First-principles data

Calculations on cesium copper bromide (CsCuBr3) in I4/mmm, #139 (+1.6% [001] uniaxial strain) with HSE06 yield a theoretical E_g^dir of 0.736 eV, a strain energy of 0.535 meV/atom and a uniaxial normal stress (compression negative) of 0.262 GPa. Calculations on C10H8Br2F2Sb2Pt in P-1, #2 with HSE03+SOC yield a theoretical E_g^dir of 0.602 eV. Calculations on cesium potassium indium chloride (Cs2KInCl4) in Cm, #8 with HSE06 yield a theoretical E_g^dir of 3.793 eV. Calculations on C6H5NO3 in P2_1/m, #11 (at 4 GPa) with HSE06+D3 yield a theoretical E_g^dir of 3.828 eV and a hole effective mass (harmonic mean over directions) of 1.451 m₀. Calculations on half-Heusler YNiBi with HSEsol yield a theoretical E_g^dir of 1.154 eV. With LDA, we obtain for C4H5NO4Se in P-1, #2 a theoretical E_g^dir of 2.517 eV. With HSEsol, we obtain for ScBN2 in P3m1 a theoretical E_g^dir of 3.119 eV and a hole effective mass (harmonic mean over directions) of 1.044 m₀. With GW (G0W0 from r2SCAN), we obtain for NaLiGeTeO6 in R3, #146 ((0001) in-plane biaxial strain of +2%) a theoretical E_g^dir of 6.025 eV. With HSE06, we obtain for ZrSn2S3Se3 in R3, #146 a theoretical E_g^dir of 1.549 eV. Calculations on Bi2Te3 in P21/m with PBEsol0 yield a theoretical E_g^dir of 2.010 eV and a median ħω of optical transitions of 3.273 eV. Experiment gives Bi2Te3 (R-3m) a smallest direct gap of 0.18 eV. Calculations on chromium nitride (CrN2) in P6_3/mmc, #194 with LDA yield a theoretical E_g^dir of 0.868 eV. Calculations on AgCuHgSnTe4 in I-4, #82 (-1.5% [100] uniaxial strain) with PBEsol0 (remark: doubtful: the run may have ended in a false, metastable or unconverged electronic or spin state) yield a theoretical E_g^dir of 0.192 eV. With MN12-SX, we obtain for CaCdOS in P63mc (+1.5% uniaxial strain along [0001]) a theoretical E_g^dir of 2.619 eV. With HSE06, we obtain for cesium strontium fluoride (Cs2SrF4) in I4/mmm, #139 a theoretical E_g^dir of 7.716 eV. Calculations on Ca3WO6 in P21/c (+0.5% biaxial strain in the (100) plane) with HSE06 yield a theoretical E_g^dir of 4.944 eV, a strain energy of 0.418 meV/atom and an average of the two in-plane principal stresses (tension taken as positive) of 1.226 GPa. With SOGGA11-X, we obtain for francium sodium lithium telluride (Fr2NaLiTe2) in P-4m2, #115 a theoretical E_g^dir of 4.135 eV.